First-principles data

gold (space group Fm-3m), [100] tensile deformation with full transverse and shear relaxation by RPBE (remark: past the first instability in r2SCAN) => Cauchy stress at 10% tensile strain 4.36 GPa, Cauchy stress at 12.5% tensile strain 5.60 GPa, Cauchy stress at 15% tensile strain 6.80 GPa, Cauchy stress at 17.5% tensile strain 7.87 GPa, Cauchy stress at 20% tensile strain 8.75 GPa, Cauchy stress at 22.5% tensile strain 9.39 GPa
cobalt disilicide (space group Fm-3m), fluorite lattice, pulled along [111], free to deform laterally and in shear by RPBE => Cauchy stress at 22.5% tensile strain 27.1 GPa
Mo (space group Im-3m), under a constant hydrostatic pressure of 8 GPa, in tension along [100], other stresses relaxed, stress and strain counted from the hydrostatic state by RPBE => Cauchy stress at 1% tensile strain 3.92 GPa, Cauchy stress at 2.5% tensile strain 9.42 GPa, Cauchy stress at 5% tensile strain 17.3 GPa, Cauchy stress at 7.5% tensile strain 23.6 GPa, Cauchy stress at 10% tensile strain 27.9 GPa, Cauchy stress at 11.2% tensile strain 29.1 GPa
copper (space group Fm-3m), constant hydrostatic P = −2 GPa, tension ∥ [100], other σij relaxed, σ and ε referenced to the state under P alone by r2SCAN meta-GGA => Cauchy stress at 1% tensile strain 0.83 GPa, Cauchy stress at 2.5% tensile strain 2.19 GPa, Cauchy stress at 5% tensile strain 4.71 GPa, Cauchy stress at 7.5% tensile strain 7.37 GPa, Cauchy stress at 10% tensile strain 10.0 GPa
silica (space group P3_121), α-quartz type, under purely uniaxial tensile stress along [0001] by RPBE => Cauchy stress at 41.1% tensile strain 65.8 GPa, Cauchy stress at 42.5% tensile strain 64.1 GPa, Cauchy stress at 43.8% tensile strain 60.1 GPa, Cauchy stress at 45% tensile strain 56.3 GPa, Cauchy stress at 46.2% tensile strain 52.5 GPa
nickel monoaluminide (space group Pm-3m), stretched along [111] with all other stress components relaxed to a constant 8 GPa hydrostatic pressure, stress and strain in excess of their hydrostatic values by DFT (PBEsol) => Cauchy stress at 1% tensile strain 3.32 GPa, Cauchy stress at 2.5% tensile strain 7.76 GPa, Cauchy stress at 5% tensile strain 14.0 GPa, Cauchy stress at 7.5% tensile strain 18.8 GPa, Cauchy stress at 10% tensile strain 22.4 GPa, Cauchy stress at 12.5% tensile strain 24.8 GPa
germanium (space group Fd-3m), ordered alloy with Sn on 1 of 2 Ge sites, neutral GeSn supercell, space group F-43m, uniaxial tension along [111], all other stress components relaxed by DFT (PBEsol) => Cauchy stress at 1% tensile strain 0.85 GPa, Cauchy stress at 2.5% tensile strain 2.19 GPa, Cauchy stress at 5% tensile strain 4.33 GPa, Cauchy stress at 7.5% tensile strain 6.30 GPa, Cauchy stress at 10% tensile strain 7.94 GPa, Cauchy stress at 12.5% tensile strain 9.11 GPa
InP (space group F-43m), in tension along [211], other stresses relaxed by RPBE => Cauchy stress at 15% tensile strain 9.30 GPa, Cauchy stress at 17.5% tensile strain 9.59 GPa, Cauchy stress at 18.8% tensile strain 9.50 GPa, Cauchy stress at 20% tensile strain 9.19 GPa
molybdenum disilicide (space group I4/mmm), C11b-type structure, tensile axis [100], uniaxial stress state by RPBE => Cauchy stress at 1% tensile strain 3.41 GPa, Cauchy stress at 2.5% tensile strain 8.24 GPa, Cauchy stress at 5% tensile strain 15.5 GPa, Cauchy stress at 7.5% tensile strain 21.8 GPa, Cauchy stress at 10% tensile strain 27.1 GPa, Cauchy stress at 12.5% tensile strain 31.4 GPa
LiTaO3 (space group R3c), LiNbO3-type structure, in tension along [2-1-10], other stresses relaxed by r2SCAN meta-GGA => Cauchy stress at 10% tensile strain 13.1 GPa, Cauchy stress at 12.5% tensile strain 12.9 GPa, Cauchy stress at 15% tensile strain 12.5 GPa
AlN (space group P63mc), ordered alloy with B on 1 of 8 Al sites, wurtzite structure, neutral Al7BN8 cell of symmetry P3m1, in tension along [0001], other stresses relaxed by r2SCAN meta-GGA => Cauchy stress at 1% tensile strain 3.67 GPa, Cauchy stress at 2.5% tensile strain 9.35 GPa, Cauchy stress at 5% tensile strain 18.6 GPa, Cauchy stress at 6.2% tensile strain 22.7 GPa, Cauchy stress at 7.5% tensile strain 26.4 GPa, Cauchy stress at 8.1% tensile strain 27.7 GPa
tantalum (space group Im-3m), under uniaxial strain perpendicular to (110), in-plane lattice parameters fixed by r2SCAN meta-GGA (remark: past the first instability in r2SCAN) => Cauchy stress at 9% tensile strain 20.4 GPa, Cauchy stress at 12% tensile strain 24.5 GPa, Cauchy stress at 15% tensile strain 27.8 GPa, Cauchy stress at 18% tensile strain 30.6 GPa, Cauchy stress at 21% tensile strain 32.9 GPa, Cauchy stress at 24% tensile strain 34.7 GPa